DFT results

With r2SCAN, we obtain for tetragonal BiNa2OF5 (I4mm) an effective mass of electrons of 0.83 m0.

With PBEsol, we obtain for Li2BiSbS4 (P2/m) an effective mass of electrons of 0.26 m0.

With PBEsol, we obtain for AgCuCdSiSe4 (I-4) (remark: doubtful: the gap is so narrow that the bands may be inverted) an effective mass of electrons of 0.05 m0.

With PBEsol, we obtain for Na2BaSnBr6 (R3) (remark: doubtful: two programs disagree under PBEsol) an effective mass of electrons of 1.40 m0.

Calculations on rhombohedral PtCaH2 (R-3m) with WC yield an effective mass of electrons of 0.20 m0.

With PBEsol, we obtain for rhombohedral AlAuS2 (R-3m) an effective mass of electrons of 0.30 m0.

Calculations on CsRbLi2Zn2O4 (C222) with r2SCAN+D3(BJ)-ATM yield an effective mass of electrons of 0.35 m0.

With r2SCAN, we obtain for orthorhombic ZnCaBaAs2 (Cmc2_1) an effective mass of electrons of 0.31 m0.

Calculations on tetragonal Al2NP (P-4m2) with r2SCAN yield an effective mass of electrons of 0.34 m0.

With HISS, we obtain for orthorhombic TaCuAuAgTe4 (P222) an effective mass of electrons of 0.83 m0.

Calculations on hexagonal BiBeNa (P6_3/mmc) with LDA yield an effective mass of electrons of 0.38 m0.

Calculations on trigonal Mg6Sr2BaN6 (P-31m) with PBEsol yield an effective mass of electrons of 0.50 m0.